DFT results

r²SCAN with semicore states gives an O atom (bonded to 1 In, 1 Ga and 1 Zn at 1.83 to 2.14 Å) in amorphous InGaZnO4 of low density (4.75 g/cm³) (defect-free, quenched sample 4) (remark: such values missed their lab check; a learned potential made the glass) a quadrupole coupling C_Q of ¹⁷O of 5.04 MHz.